Calculations on Si self-diffusion along the Σ19 (331)[1-10] symmetric tilt grain boundary in diamond-cubic Si (charge state 0) with DD-PBE0 (remark: not checked against measurements) yield an E_m(Si_i) along [11̄0], self-interstitial of 0.25 eV and an E_m(Si_i) along [116̄], self-interstitial of 1.31 eV.